According to LAK on r²SCAN geometries, an In atom (bonded to 5 O at 2.10 to 2.18 Å) in amorphous InGaZnO4 (quenched, defect-free, sample ID 4) (remark: such values missed their lab check, which had only other elements; a learned potential made the glass) has a QCC C_Q for In-115 of 104 MHz.